Simulation summary

a-InGaZnO4, O atom (bonded to 2 In and 1 Zn; 3.22 Å from the defect) at an O vacancy holding one H (charge +1; as H on metal; the missing O was bonded to 2 In and 1 Ga; nearest metals Ga at 1.8 Å, In at 2.2 Å, In at 3.0 Å, Ga at 3.7 Å and Ga at 3.7 Å) by LAK on r2SCAN geometries (remark: such values missed their lab check; a learned potential made the glass) → C_Q(¹⁷O) 4.54 MHz
amorphous InGaZnO_x (In/Ga/Zn molar ratio 2/1/1), O atom (bonded to 1 In, 1 Ga and 1 Zn at 1.84 to 2.06 Å), sample 7, generated by quenching, no defect introduced by HSE06 on r2SCAN geometries (remark: such values missed their lab check; a learned potential made the glass) → C_Q(¹⁷O) 6.35 MHz
non-crystalline In-Ga oxide of metal composition In:Ga = 3:1, O atom (bonded to 2 In and 1 Ga at 1.82 to 2.15 Å), sample 3, generated by quenching, no defect introduced by LAK on r2SCAN geometries (remark: such values missed their lab check; a learned potential made the glass) → C_Q(¹⁷O) 4.99 MHz
amorphous InGaZnO_x (In/Ga/Zn molar ratio 4/2/3), O atom (bonded to 1 In, 1 Ga and 1 Zn at 1.83 to 2.18 Å), sample 3, generated by quenching, no defect introduced by HSE06 on r2SCAN geometries (remark: such values missed their lab check; a learned potential made the glass) → C_Q(¹⁷O) 3.60 MHz
amorphous InGaZnO_x (In/Ga/Zn molar ratio 1/1/2), O atom (bonded to 1 In and 2 Zn; 3.10 Å from the defect) at an O vacancy holding two H (charge 0; as two H on metals; the missing O was bonded to 2 In and 2 Zn; nearest metals Zn at 1.8 Å, In at 2.2 Å, In at 2.4 Å, Zn at 3.0 Å and Ga at 3.4 Å) by LAK on r2SCAN geometries (remark: such values missed their lab check; a learned potential made the glass) → C_Q(¹⁷O) 4.24 MHz
amorphous In-Ga-Zn oxide (In:Ga:Zn = 2:2:1), O atom (bonded to 1 In, 1 Ga and 1 Zn at 1.82 to 2.08 Å), defect-free, quenched sample 5 by HSE06 on r2SCAN geometries (remark: such values missed their lab check; a learned potential made the glass) → C_Q(¹⁷O) 5.18 MHz
amorphous InGaZnO_x (In/Ga/Zn molar ratio 10/1/1), O atom (bonded to 4 In at 2.04 to 2.56 Å), sample 4, generated by quenching, no defect introduced by r2SCAN with semicore states (remark: such values missed their lab check; a learned potential made the glass) → C_Q(¹⁷O) 3.98 MHz
non-crystalline In-Zn oxide of metal composition In:Zn = 1:1, O atom (bonded to 2 In and 2 Zn at 2.00 to 2.15 Å), sample 4, generated by quenching, no defect introduced by LAK on r2SCAN geometries (remark: such values missed their lab check; a learned potential made the glass) → C_Q(¹⁷O) 2.17 MHz
amorphous InGaZnO_x (In/Ga/Zn molar ratio 3/1/2), O atom (bonded to 2 In and 1 Ga; 2.60 Å from the defect) at interstitial H (charge -1; as H on metal; nearest metals Zn at 1.7 Å, Ga at 1.8 Å, In at 2.6 Å, Ga at 3.2 Å and Zn at 3.2 Å) by HSE06 on r2SCAN geometries (remark: such values missed their lab check; a learned potential made the glass; usually not the lowest form at this charge) → C_Q(¹⁷O) 5.93 MHz
amorphous In2O3, O atom (bonded to 3 In at 2.02 to 2.42 Å), defect-free, quenched sample 2 by LAK on r2SCAN geometries (remark: such values missed their lab check; a learned potential made the glass) → C_Q(¹⁷O) 4.50 MHz
non-crystalline In-Ga oxide of metal composition In:Ga = 1:5, O atom (bonded to 1 In and 2 Ga at 1.81 to 2.32 Å), sample 2, generated by quenching, no defect introduced by LAK on r2SCAN geometries (remark: such values missed their lab check; a learned potential made the glass; the sign means little, as η is near 1) → C_Q(¹⁷O) 4.02 MHz
amorphous InGaZnO_x (In/Ga/Zn molar ratio 3/2/1), O atom (bonded to 3 In and 1 Zn; 3.55 Å from the defect) at interstitial H (charge -1; as a hydroxyl; nearest metals Ga at 2.4 Å, Zn at 2.6 Å, In at 2.7 Å, Ga at 2.8 Å and In at 2.9 Å) by LAK on r2SCAN geometries (remark: such values missed their lab check; a learned potential made the glass; it may ionize in a larger cell; metals trap two of the electrons, and in HSE06 such forms are almost never as stable as charge +1) → C_Q(¹⁷O) 2.88 MHz
amorphous Ga-Zn oxide (Ga:Zn = 1:1), O atom (bonded to 3 Ga at 1.85 to 1.89 Å) (the higher in coupling of 2 such), defect-free, quenched sample 1 by r2SCAN with semicore states (remark: such values missed their lab check; a learned potential made the glass) → C_Q(¹⁷O) 5.92 MHz
amorphous InGaZnO_x (In/Ga/Zn molar ratio 1/3/6), O atom (bonded to 1 Ga and 2 Zn; 2.92 Å from the defect) at an O vacancy (charge 0; the missing O was bonded to 1 Ga and 3 Zn; nearest metals Zn at 1.4 Å, Zn at 1.6 Å, Zn at 2.0 Å, Ga at 2.5 Å and Zn at 2.9 Å) by HSE06 on r2SCAN geometries (remark: such values missed their lab check; a learned potential made the glass) → C_Q(¹⁷O) 5.67 MHz
non-crystalline In-Ga oxide of metal composition In:Ga = 1:1, O atom (bonded to 3 In at 2.06 to 2.14 Å), sample 4, generated by quenching, no defect introduced by r2SCAN (remark: such values missed their lab check; a learned potential made the glass) → C_Q(¹⁷O) 4.04 MHz, EFG asymmetry parameter η 0.07
amorphous InGaZnO_x (In/Ga/Zn molar ratio 1/3/2), O atom (bonded to 1 In and 2 Ga; 3.36 Å from the defect) at an O vacancy holding one H (charge +1; as H on metal; the missing O was bonded to 2 Ga and 1 Zn; nearest metals Ga at 1.9 Å, Zn at 1.9 Å, Ga at 2.4 Å, Ga at 3.7 Å and Zn at 3.9 Å) by HSE06 on r2SCAN geometries (remark: such values missed their lab check; a learned potential made the glass) → C_Q(¹⁷O) -4.63 MHz
amorphous In-Ga-Zn oxide (In:Ga:Zn = 4:1:1), O atom (bonded to 3 In; to 3 In and 1 Zn without the defect; 2.79 Å from the defect) at interstitial H (charge -1; as H on metal; nearest metals Zn at 1.6 Å, In at 1.8 Å, In at 3.0 Å, Ga at 3.2 Å and In at 3.2 Å) by HSE06 on r2SCAN geometries (remark: such values missed their lab check; a learned potential made the glass; usually not the lowest form at this charge) → C_Q(¹⁷O) 4.75 MHz
amorphous In-Ga-Zn oxide (In:Ga:Zn = 1:2:1), O atom (bonded to 2 Ga and 1 Zn; 3.11 Å from the defect) at an O vacancy holding two H (charge +2; as one H on metal and a hydroxyl; the missing O was bonded to 1 Ga and 3 Zn; nearest metals Zn at 1.8 Å, Zn at 1.9 Å, Zn at 2.1 Å, Ga at 2.4 Å and In at 3.4 Å) by HSE06 on r2SCAN geometries (remark: such values missed their lab check; a learned potential made the glass) → C_Q(¹⁷O) -5.52 MHz
amorphous InGaZnO_x (In/Ga/Zn molar ratio 1/1/4), O atom (bonded to 1 In, 2 Ga and 1 Zn; 2.97 Å from the defect) at an O vacancy (charge +2; the missing O was bonded to 1 In and 3 Zn; nearest metals In at 1.6 Å, Zn at 2.5 Å, Zn at 2.5 Å, Zn at 2.7 Å and Ga at 3.0 Å) by r2SCAN (remark: such values missed their lab check; a learned potential made the glass; the sign means little, as η is near 1) → C_Q(¹⁷O) -2.28 MHz, EFG asymmetry parameter η 0.97
non-crystalline In-Ga oxide of metal composition In:Ga = 1:2, O atom (bonded to 1 In and 2 Ga at 1.81 to 2.17 Å), sample 2, generated by quenching, no defect introduced by HSE06 on r2SCAN geometries (remark: such values missed their lab check; a learned potential made the glass) → C_Q(¹⁷O) 5.91 MHz
amorphous InGaZnO_x (In/Ga/Zn molar ratio 5/1/3), O atom (bonded to 3 In and 1 Ga at 1.97 to 2.40 Å), sample 4, generated by quenching, no defect introduced by r2SCAN (remark: such values missed their lab check; a learned potential made the glass) → C_Q(¹⁷O) -2.53 MHz, EFG asymmetry parameter η 0.59